transition-state theory on rev-vdW-DF2//r2SCAN+rVV10 (no better than guessing on published processes) gives the initial uptake of bis(ethylcyclopentadienyl)ruthenium after the inhibitor chlorotrimethylsilane (100 Pa; a layer with a one-molecule gap in each cell wherever it stays) on uncovered Ru(0001) compared with a SiOCH surrogate, methylated amorphous SiO₂ carrying 2.8 Si-bound CH₃ and 1.4 OH per nm² (precursor partial pressure 10 Pa) (remark: this method missed its lab check on sticking probabilities; first steps on ideal surfaces, not a film's selectivity; one patch of a glass that a learned potential made; the limits are for a further step that takes 1 s or no time; the slab may have a lower form; this approach missed its lab check on selectivity; uptake on Ru(0001) may be too high; uptake on SiOCH may be too high) a lower limit of log10 of the uptake rate on Ru(0001) over that on SiOCH (150 °C) of 19.1 and a upper limit of log10 of the uptake rate on Ru(0001) over that on SiOCH (150 °C) of 22.0.